{"formula": "low quartz (silica)", "case": "Si-site Sn neighboring O-site C, charge -1, spin 1/2, about C1 symmetry, nucleus: O with 2 Si at 1.60 to 1.64 Å, 2.81 Å from the atom with the most spin", "xc": "HSE06", "p contribution to the site's PAW-sphere spin magnetisation [electrons]": 0.024}
{"formula": "the gas-phase reaction WF6 + Si(OH)(OSiH3)3 → W(OSi(OSiH3)3)F5 + HF", "case": "second reactant: a molecular model of a lone silanol; surface modeled: silica", "xc": "transition-state theory with Eckart tunneling on PW6B95-D3(BJ)//ωB97X-D3(BJ)", "remark": "not checked against measurements", "log10 rate constant (cm3 molecule-1 s-1, 100 °C, high-P limit)": -22.9, "log10 rate constant (cm3 molecule-1 s-1, 200 °C, high-P limit)": -21.6, "log10 rate constant (cm3 molecule-1 s-1, 300 °C, high-P limit)": -20.7, "log10 rate constant (cm3 molecule-1 s-1, 400 °C, high-P limit)": -20.0}
{"formula": "H2S adsorbed on bare diamond(100), with symmetric dimers (2×1)", "case": "coverage 0.99 per nm², intact", "xc": "rev-vdW-DF2//r²SCAN+rVV10", "remark": "the same calculation in r2SCAN+rVV10 missed its lab check; at best metastable, as a reacted form is lower in r2SCAN+rVV10", "adsorption energy (negative if bound) [eV]": -0.29}
{"formula": "SiO2 on (110)-oriented Si", "case": "O atom (bonded to 2 Si at 1.59 to 1.72 Å with an angle of 131°; 2.3 Å from the defect's centre; 1.2 Å into the amorphous SiO2 from the interface) at interstitial H (charge -1; 0.1 Å into the Si from the interface) in a stack", "xc": "HSE06 ΔSCF", "remark": "atoms' shifts narrowly missed their lab check; one small model of the interface", "O 1s CLS vs. mean BE inside defect-free a-SiO2 [eV]": -2.31}
{"formula": "dissociation step *O2 → 2 *O on the (110) facet of CoAl terminated by both Al and Co", "xc": "rev-vdW-DF2", "remark": "not checked against measurements", "ΔE of reaction with adsorbates at infinite separation [eV]": -4.15}
{"formula": "beta-silicon nitride", "sg": "P63/m", "case": "H interstitial neighboring Si-site B, ground-state configuration in each charge state", "xc": "HSE06", "remark": "not checked against measurements", "relaxation volume ΔV_rel of the 0 charge state [Å^3]": -1.5, "strain derivative of the formation energy in charge state 0 under tensile biaxial strain in the (001) plane [meV/%]": -65, "strain derivative of the defect formation energy for uniaxial stress along [100] (tensile strain positive), charge state 0, minimum over defect orientations [meV/%]": -59, "maximum ∂E_form/∂ε over orientations, uniaxial tension along [100] with lateral relaxation, charge state 0 [meV/%]": 46}
{"formula": "adsorbate-free Mo (110) facet", "case": "Si atom (in SiH; bonded to H, and to 4 Mo of the surface) of reacted SiHCl3 (split into SiH (on Mo) and 3 × Cl (on Mo)), θ = 0.89 nm⁻²", "xc": "r²SCAN ΔSCF on r²SCAN+rVV10 geometries", "remark": "its lab check passed, but had no case like this; other products may be lower", "Si 2p3/2 core-level binding energy (CLBE, Fermi-level reference, aligned to one measured peak) [eV]": 98.67}
{"formula": "the reaction MoF3* → MoF2* + F* on Si-terminated Mo5Si3(110)", "xc": "rev-vdW-DF2", "remark": "this method puts whole depositions too far uphill", "ΔE of reaction with adsorbates at infinite separation [eV]": -0.34}